Computed values

Pb2HfTiO6 (space group Amm2) by DFT (PBE) (remark: doubtful) → mean electron mass 0.70 electron masses
GaHgO2 (space group Cmmm, no. 65) by WC (remark: doubtful: the gap is so narrow that the bands may be inverted) → mean electron mass 0.33 electron masses